DFT results

| crystal | space group | case | functional | result |
|---|---|---|---|---|
| Sc3NiAu2 | P-3m1 | substitutional platinum on the gold site (site 3 of 3), 25% Pt-doped | GGA-PBEsol | density of states within about 0.4 eV of the Fermi level 0.750 states/eV per atom |
| W2IrCo | P4/mmm | neutral iridium vacancy, periodic cell with 32 atoms | HSE | density of states within about 0.4 eV of the Fermi level 0.486 states/eV per atom |
| A15 Nb3Si | - | substitutional calcium on the niobium site, substitution level 1/24 | vdW-DF3-opt1 | density of states within about 0.4 eV of the Fermi level 0.993 states/eV per atom |
| Nb2V3Rh | P6_3/mmc | substitutional molybdenum on the vanadium site, 5.56% Mo-doped | r²SCAN | density of states within about 0.4 eV of the Fermi level 0.992 states/eV per atom |
| Hf3ZrC3N | Cm | neutral N vacancy (next to 3 Hf and 3 Zr), 48-atom cell | r²SCAN | density of states within about 0.4 eV of the Fermi level 0.155 states/eV per atom |
| Heusler FeCo2Ge | Fm-3m | Ag substituting for Co, 1 in 16 | r²SCAN+rVV10 | density of states within about 0.4 eV of the Fermi level 0.306 states/eV per atom; spin polarisation near the Fermi level -1.42 %; net spin moment of the cell 46.06 μB; largest spin moment on one atom 3.142 μB |
| Hf4GeC2Bi | P-6m2 | neutral N interstitial, 32-atom cell | GGA-PBEsol | density of states within about 0.4 eV of the Fermi level 0.353 states/eV per atom |
| Ta4Nb2C3 | P31m | - | r²SCAN | density of states within about 0.4 eV of the Fermi level 0.268 states/eV per atom |
| Nb4O5 | P4_2/nmc | substitutional nitrogen on the oxygen site (site 1 of 2), 2.5% N-doped | r²SCAN-L | density of states within about 0.4 eV of the Fermi level 0.330 states/eV per atom |
| Y2PdCu3Ga4 | P-4m2 | neutral Y vacancy, 30-atom cell | r²SCAN-L | density of states within about 0.4 eV of the Fermi level 0.479 states/eV per atom |
| Y2Pt2Pd4B | I4/mmm | - | rev-vdW-DF2 | density of states within about 0.4 eV of the Fermi level 0.366 states/eV per atom |
| MgSc2RuC | P4/mmm | neutral magnesium vacancy, periodic cell with 30 atoms | GAM | density of states within about 0.4 eV of the Fermi level 0.480 states/eV per atom |
| Ti3GaC | Cmmm | neutral titanium-on-gallium antisite defect, periodic cell with 30 atoms | MS1 | density of states within about 0.4 eV of the Fermi level 0.665 states/eV per atom |
| Sc6SiAs2Se3 | C2/m | neutral arsenic vacancy, periodic cell with 36 atoms | GGA-PBEsol | density of states within about 0.4 eV of the Fermi level 0.374 states/eV per atom |
| NbVC | P3m1 | - | r²SCAN+SOC | density of states within about 0.4 eV of the Fermi level 0.524 states/eV per atom |
| Ca2La3Sn3 | P6_3/mcm | neutral lanthanum vacancy, periodic cell with 32 atoms | r²SCAN | density of states within about 0.4 eV of the Fermi level 0.385 states/eV per atom |
| NbNiAl2 | P4/mmm | Cd substituting for Al, 1 in 16 | r²SCAN | density of states within about 0.4 eV of the Fermi level 0.394 states/eV per atom |
| Y6RuIn2 | P-62m | - | GGA-PBEsol | density of states within about 0.4 eV of the Fermi level 1.214 states/eV per atom |
| BaSr2Zn | C2/m | - | r²SCAN+D3(BJ)-ATM | density of states within about 0.4 eV of the Fermi level 0.953 states/eV per atom |
| BaPtPd2 | C2/m | - | TM | density of states within about 0.4 eV of the Fermi level 0.625 states/eV per atom |
| RhCu3Al6 | P3m1 | - | DFT-LDA | density of states within about 0.4 eV of the Fermi level 0.198 states/eV per atom |
| Ti3RuPd4 | P4/mmm | - | r²SCAN | density of states within about 0.4 eV of the Fermi level 0.505 states/eV per atom |
| MnFe4PdNi4 | P4mm | - | DFT-LDA | density of states within about 0.4 eV of the Fermi level 1.130 states/eV per atom; spin polarisation near the Fermi level -10.18 %; largest spin moment on one atom 2.581 μB |
| TaIrRh | P6_3/mmc | - | r²SCAN+SOC | density of states within about 0.4 eV of the Fermi level 0.615 states/eV per atom |